DFT results

tetragonal BaRuSb [P4/nmm] by PBEsol+DMFT → largest lasting moment of a d shell in the paramagnet 0.073 μB, largest instantaneous moment of a d shell 1.438 μB, mass enhancement of the quasiparticles 1.078
rhombohedral MgHgO2 [R-3m] by DFT (PBEsol) → volume 13.3 Å³ per atom
tetragonal RbN3 [I4/mcm], on the lattice of KN3 by DFT (r2SCAN) → computed band gap 4.67 eV
rhombohedral Na2PbCdCl6 [R3], +1.5% uniaxial strain along [1-100], other dimensions held by SevenNet-l3i5 (machine-learned potential) → energy relative to the unstrained cell 0.640 meV/atom, uniaxial stress, positive in tension 0.485 GPa
Cu2Au2Ag [C2/c], +0.75% biaxial strain in the (001) plane by DFT (PBEsol) → density of states within about 0.2 eV of the Fermi level 0.278 states/eV per atom, energy relative to the unstrained cell 1.056 meV/atom, mean in-plane stress, positive in tension 1.460 GPa
orthorhombic In3SbSe2 [Immm], at 0.5 GPa by HSE12s → lowest optical phonon at the zone centre (negative if imaginary) 20.50 cm⁻¹
tetragonal KLi2F3 [I4/mmm] by DFT (LDA) → hole mass (harmonic mean over directions) 2.014 m_e
tetragonal NiCo2In3 [P4/mmm] by PET-OMat-S (machine-learned potential) → lowest optical phonon at the zone centre (negative if imaginary) 82.26 cm⁻¹